Simulation summary

Crystal	Case	Method	Remark	Result
reactant complex of the gas-phase ligand exchange Ti(CH3)Cl3 + Al(N(CH3)2)3 → Ti(N(CH3)2)(CH3)Cl2 + Al(N(CH3)2)2Cl	singlet state	ωB97X-D3(BJ)	-	Al–Cl separation for the bond created by the reaction 3.81 angstrom; Al-Cl MBO (bond formed on reaction) 0.00
the product complex of the gas-phase ligand exchange RuCl4 + AlH(CH3)2 → RuHCl3 + Al(CH3)2Cl	singlet	ωB97X-D3(BJ)	spin-contaminated	Al–Cl separation for the bond created by the reaction 2.29 angstrom; Al-Cl MBO (bond formed on reaction) 0.60
reactant complex (RC) of the protolysis AlCl₃(g) + CH₃SH(g) → Al(CH₃S)Cl₂(g) + HCl(g)	singlet state	ωB97X-D3(BJ)	-	aluminum–chlorine distance for the bond that the reaction cleaves 2.11 angstrom; Mayer bond index of the Al-Cl bond that the reaction cleaves 1.14; hydrogen–sulfur distance for the bond that the reaction cleaves 1.34 angstrom; Mayer bond index of the H-S bond that the reaction cleaves 0.94; Al–S separation for the bond created by the reaction 2.39 angstrom; Al-S MBO (bond formed on reaction) 0.60
reactant complex (RC) of the protolysis Al(OH)₂Cl(g) + H₂O(g) → Al(OH)₃(g) + HCl(g)	singlet state	ωB97X-D3(BJ)	-	aluminum–chlorine distance for the bond that the reaction cleaves 2.14 angstrom; Mayer bond index of the Al-Cl bond that the reaction cleaves 1.08; hydrogen–oxygen distance for the bond that the reaction cleaves 0.97 angstrom; Mayer bond index of the H-O bond that the reaction cleaves 0.94; Al–O separation for the bond created by the reaction 1.96 angstrom; Al-O MBO (bond formed on reaction) 0.54
reactant complex of the gas-phase ligand exchange Ti(CH3)2CpCl + Al(CH3)3 → Ti(CH3)3Cp + Al(CH3)2Cl	singlet state	ωB97X-D3(BJ)	-	Al–Cl separation for the bond created by the reaction 2.53 angstrom; Al-Cl MBO (bond formed on reaction) 0.32
post-reaction complex of the ligand exchange ReCl₅ + AlH(CH₃)₂ → ReHCl₄ + Al(CH₃)₂Cl in the gas phase	2S+1 = 3	ωB97X-D3(BJ)	-	Al–Cl separation for the bond created by the reaction 2.31 angstrom; Al-Cl MBO (bond formed on reaction) 0.61
pre-reaction complex of the gas-phase ligand exchange W(CH₃)₃Cl₃ + Al(CH₃)₃ → W(CH₃)₄Cl₂ + Al(CH₃)₂Cl	singlet state	ωB97X-D3(BJ)	-	Al–Cl separation for the bond created by the reaction 2.54 angstrom; Al-Cl MBO (bond formed on reaction) 0.30
transition state for the gas-phase ligand-exchange reaction ReCl₅ + Al(CH₃)₃ → Re(CH₃)Cl₄ + Al(CH₃)₂Cl	step 2 of 2 along the triplet reaction coordinate	ωB97X-D3(BJ)	-	Al–Cl separation for the bond created by the reaction 2.14 angstrom; Al-Cl MBO (bond formed on reaction) 1.05